A freestanding sheet of monoclinic W3S5Se (space group Cm) (1 monolayer) was studied in PBE+D3(BJ) (remark: doubtful), where its electron effective mass equals 0.33 m_e.
Ge3SnSi2N8 (space group Pm) was studied in PBEsol, where its electron effective mass equals 0.31 m_e.
Ga4ScAl3P8 (space group Fmm2) was studied in PBEsol, where its electron effective mass equals 0.43 m_e.
Within LDA, a freestanding sheet of rhombohedral germanium selenide (2 monolayers) is found to have an electron effective mass of 0.32 m_e.